Calculated properties

We ran DFT (r2SCAN) on CoGe3Pd5 [#189] and found that its largest atomic moment is 1.46 μB, its magnetisation is 0.12 T, its size of the spin polarisation at Fermi level is 40 % and its lead of parallel spins over the best other order is 4 meV per magnetic atom.